cobalt zinc germanide (Co$_{4}$ZnGe$_{6}$) (I$\bar{4}$2m, tetragonal) by DFT-r2SCAN → bulk modulus B$_{0}$ 145 GPa